Computed values

Formula & Symmetry & Functional & Result \\
\hline
AuCu3-type LaBi3 & - & PBEsol & logarithmic average frequency of the Eliashberg function α²F(ω) with spin-orbit effects 5.7 meV; clean-limit London penetration depth with spin-orbit coupling 54 nm; superconducting coherence length in the clean limit, including spin-orbit coupling 82 nm; spread of SC gap Δ(k) over the FS (w/ SOC) 12 %; λep⟨(ħω)²⟩ including spin–orbit effects 53 meV² \\
rhombohedral Fe3ZnN & R-3m & r2SCAN & volume per atom 11.1 Å3/atom \\
orthorhombic Hf2N2S & Immm & HSE06 & calculated bandgap energy 3.20 eV \\
monoclinic La2MgPtO6 & P2_1/c & r2SCAN & density ρ 7.89 g/cc; decomposition energy ΔEd (compound minus competing phases) -61 meV atom⁻¹; atomization energy per atom 5.98 eV/atom \\